First-principles data

Formula	Symmetry	Method	Calculated band-gap energy [eV]
NbTa	P4/mmm, No. 123	DFT-PBE	0.0